DFT results

1. Ti8C5 [R-3m]: r2SCAN shear modulus 122 GPa, Young's modulus 298 GPa
2. trigonal HgIn₂Se₃ (0001) surface [P3m1]: r²SCAN+rVV10 surface energy 0.18 J/m²
3. Ni2RhB [Pnma]: r2SCAN density 9.56 g/cm³, energy above competing phases 1 meV/atom, cohesive energy 5.47 eV/atom, states at Fermi level 0.89 per eV per atom
4. CrRh5 [Cmmm], transition: Curie: r²SCAN linear response, Monte Carlo Curie temperature by linear response 594 K
5. monoclinic Sc₆AsSe₅ [C2/m]: PBEsol bulk modulus 89 GPa
6. tetragonal ordered Mg₀.₂₅Hg₀.₅Cd₀.₂₅Te [I4̄2m], face: (1 0 0): r²SCAN+rVV10, with faces that a learned potential relaxed and DFT didn't formation energy of a 5 nm particle, from slabs that a learned potential relaxed and DFT didn't -0.362 eV per atom
7. SrLaMnSbO6 [Pc], neutral O vacancy: r²SCAN+U change of the net moment by a vacancy 0.00 μB
8. monoclinic VMoO₂ (001) surface [Pc]: r²SCAN+U+rVV10 surface energy 1.28 J/m²